Fe<sub>5</sub>Co (space group C2/m, monoclinic) was studied in r2SCAN meta-GGA, where its resistivity times mean free path along worst axis equals 11.4 ×10⁻¹⁶ Ω m² and its spin polarisation of current equals 58 %.